SrAgIn2 [R3m]
functional: r2SCAN
average Bader volume per Sr atom: 22.7 Å^3
average Bader volume per Ag atom: 27.2 Å^3
average Bader volume per In atom: 32.6 Å^3

Na2CaPbO4 [P2/m]
functional: r2SCAN
average Bader volume per Na atom: 8.3 Å^3
average Bader volume per Ca atom: 11.3 Å^3
average Bader volume per Pb atom: 14.6 Å^3
average Bader volume per O atom: 16.2 Å^3

InGa2Ge2 [I4/mmm, no. 139]
functional: r2SCAN
average Bader volume per In atom: 25.8 Å^3
average Bader volume per Ga atom: 18.2 Å^3
average Bader volume per Ge atom: 22.3 Å^3

K2SnBi2 [C2/m]
functional: r²SCAN+rVV10
average Bader volume per K atom: 23.6 Å^3
average Bader volume per Sn atom: 38.5 Å^3
average Bader volume per Bi atom: 49.0 Å^3

Ba6Sr5Mg [Immm]
functional: r2SCAN
average Bader volume per Ba atom: 50.9 Å^3
average Bader volume per Sr atom: 64.5 Å^3
average Bader volume per Mg atom: 70.4 Å^3

C20H20I2N8 [P-1, no. 2]
functional: r²SCAN+rVV10
average Bader volume per C atom: 10.2 Å^3
average Bader volume per H atom: 5.9 Å^3
average Bader volume per N atom: 15.7 Å^3
average Bader volume per I atom: 41.4 Å^3

Na3TmI6 [C2, no. 5]
functional: r²SCAN+rVV10
average Bader volume per Na atom: 10.0 Å^3
average Bader volume per Tm atom: 15.9 Å^3
average Bader volume per I atom: 53.3 Å^3

Sr2Ni2In [C2/c, no. 15]
functional: r2SCAN
average Bader volume per Sr atom: 20.3 Å^3
average Bader volume per Ni atom: 23.2 Å^3
average Bader volume per In atom: 31.1 Å^3

Rb4MnBr6 [R-3c, no. 167]
functional: r²SCAN+U+rVV10
average Bader volume per Rb atom: 28.3 Å^3
average Bader volume per Mn atom: 12.6 Å^3
average Bader volume per Br atom: 40.9 Å^3

BaSrPdF6 [Aea2, no. 41]
functional: r2SCAN
average Bader volume per Ba atom: 23.5 Å^3
average Bader volume per Sr atom: 17.0 Å^3
average Bader volume per Pd atom: 18.1 Å^3
average Bader volume per F atom: 15.2 Å^3

MoMnP [P21/m]
functional: r2SCAN
average Bader volume per Mo atom: 13.7 Å^3
average Bader volume per Mn atom: 9.8 Å^3
average Bader volume per P atom: 14.6 Å^3

CuMgMn3O8 [Cm, no. 8]
functional: r²SCAN+U
average Bader volume per Cu atom: 9.2 Å^3
average Bader volume per Mg atom: 5.4 Å^3
average Bader volume per Mn atom: 6.7 Å^3
average Bader volume per O atom: 13.2 Å^3

Ba2Pd4GaGe3 [P-4m2, no. 115]
functional: r2SCAN
average Bader volume per Ba atom: 24.5 Å^3
average Bader volume per Pd atom: 21.7 Å^3
average Bader volume per Ga atom: 17.0 Å^3
average Bader volume per Ge atom: 19.4 Å^3

C11H10AuCl4N [P-1]
functional: r²SCAN+rVV10
average Bader volume per N atom: 13.2 Å^3
average Bader volume per H atom: 5.7 Å^3
average Bader volume per Au atom: 19.8 Å^3
average Bader volume per C atom: 10.7 Å^3
average Bader volume per Cl atom: 28.9 Å^3

MnNi6Al [P4/mmm, no. 123]
functional: r2SCAN
average Bader volume per Mn atom: 10.0 Å^3
average Bader volume per Ni atom: 12.3 Å^3
average Bader volume per Al atom: 5.0 Å^3

Ca3AlSb3 [Cmce, no. 64]
functional: r²SCAN+rVV10
average Bader volume per Ca atom: 15.7 Å^3
average Bader volume per Al atom: 9.5 Å^3
average Bader volume per Sb atom: 51.5 Å^3

MnRhSe4 [P2/m, no. 10]
functional: r²SCAN+rVV10
average Bader volume per Mn atom: 10.4 Å^3
average Bader volume per Rh atom: 15.2 Å^3
average Bader volume per Se atom: 23.5 Å^3

Y4AuAsTe2 [P2/m, no. 10]
functional: r²SCAN+rVV10
average Bader volume per Y atom: 16.3 Å^3
average Bader volume per Au atom: 36.9 Å^3
average Bader volume per As atom: 34.3 Å^3
average Bader volume per Te atom: 40.2 Å^3

K7SrLu2B15O30 [R32, no. 155]
functional: r2SCAN
average Bader volume per K atom: 20.5 Å^3
average Bader volume per Sr atom: 18.5 Å^3
average Bader volume per Lu atom: 12.3 Å^3
average Bader volume per B atom: 1.6 Å^3
average Bader volume per O atom: 17.2 Å^3

Na2Pa2HfSe6 [C2/m, no. 12]
functional: r²SCAN+rVV10
average Bader volume per Na atom: 9.4 Å^3
average Bader volume per Pa atom: 21.7 Å^3
average Bader volume per Hf atom: 14.5 Å^3
average Bader volume per Se atom: 35.2 Å^3

BaPbCr2O8 [C2/m, no. 12]
functional: r2SCAN
average Bader volume per Ba atom: 25.5 Å^3
average Bader volume per Pb atom: 21.6 Å^3
average Bader volume per Cr atom: 7.3 Å^3
average Bader volume per O atom: 17.4 Å^3

RbMnCrF6 [P312, no. 149]
functional: r²SCAN+U
average Bader volume per Rb atom: 27.1 Å^3
average Bader volume per Mn atom: 10.4 Å^3
average Bader volume per Cr atom: 7.5 Å^3
average Bader volume per F atom: 16.1 Å^3

CaY4Pd15 [P4/mmm, no. 123]
functional: r2SCAN
average Bader volume per Ca atom: 11.5 Å^3
average Bader volume per Y atom: 13.2 Å^3
average Bader volume per Pd atom: 18.6 Å^3

AmRe3O12 [P63/m, no. 176]
functional: r2SCAN
average Bader volume per Am atom: 16.3 Å^3
average Bader volume per Re atom: 12.1 Å^3
average Bader volume per O atom: 17.4 Å^3